{"formula": "MoTe₂", "sg": "#11", "case": "2D sheet, 1L nanosheet", "xc": "DFT-LDA", "remark": "doubtful: it includes the strain energy of another functional's geometry", "formation energy from the elements [eV atom⁻¹]": -0.2}
{"formula": "In₅Al₃N₈", "sg": "#8", "case": "neutral vacancy on the In sublattice (V_In) (site 3 of 5), pure-element reservoirs, 32-atom supercell", "xc": "PET-OMat-S (machine-learned potential)", "defect formation enthalpy ΔH_f [eV]": 5.7}